At the BLYP level, substitutional Ag on the Mg site (Ag_Mg) in ilmenite magnesium metatitanate (1 in every 8 substituted) shows a calculated widest band gap in the vicinity of the Fermi level of 2.377 eV and a calculated energy of the lowest unoccupied state relative to the highest occupied state of 0.000 eV. Experimentally, undoped MgTiO3 (R-3) has a band gap of 3.7 eV (298 K).

According to SOGGA11, substitutional Cl on the S site (Cl_S) (site 1 of 3) in orthorhombic CZGS (1 in every 16 substituted) has a calculated widest band gap in the vicinity of the Fermi level of 0.452 eV and a calculated energy of the lowest unoccupied state relative to the highest occupied state of 0.000 eV. In the lab, undoped Cu2ZnGeS4 (wurtz-stannite, Pmn21) shows a band gap of 2.25 eV (direct).